Computed values

compound, case, functional, remark, "Si 2p3/2 binding energy (referenced to the vacuum level of the adsorbate-free surface, calibrated to one measured line) [eV]", XPS chemical shift of Si 2p3/2 from the substrate component [eV]
"dimerized Si(100) (2×1) with a monolayer of H, one on each dimer atom", "surface Si atom (bonded to 3 Si, and to Ru of the adsorbate; level with the adsorbate-free surface's top heavy atom) beside the adsorbed product of the step Si-H* + Ru(EtCp)(dmpd) → Si-Ru(EtCp)* + Hdmpd (dmpd = 2,4-dimethylpentadienyl), θ = 0.85 nm⁻²", PBEsol ΔSCF on r²SCAN+rVV10 geometries, "its lab check passed, but had no case like this; the product may have lower forms", 103.55, -0.44